Crystal	Symmetry	Case	Functional	Mean atomic volume [Å³ per atom]
Co3PdNi4	C2/m	at 2.5 GPa	EAM (force field)	11.4
Nb3PtO8 (niobium platinum oxide)	Cm	-	PBEsol	13.7